First-principles data

Compound, System, Method, Remark, "E_onset (O K-edge, σ = 0.25 Mb) [eV]", "E_centroid (O K-edge XAS, 528–548 eV) [eV]", O K-edge XAS peak position (1st of 3 peaks) [eV], Position of the 2nd of 3 oxygen K-edge absorption peaks [eV], O K-edge photoabsorption peak location (no. 3 of 3) [eV]
a-InGaZnO4 (cooling rate 3 K/ps), "O atom (neighbours Zn at 2.03 Å (which has 4 O), In at 2.14 Å (5 O), In at 2.16 Å (5 O), In at 2.20 Å (6 O)), non-defective cell, melt-quench realization 2, spectrum broadened by 1 eV, photon energies calibrated using the experimental ZnO peak", r²SCAN with a full core hole, such values missed their lab check; a learned potential made the glass, 531.91, 538.30, 533.1, 538.5, 543.7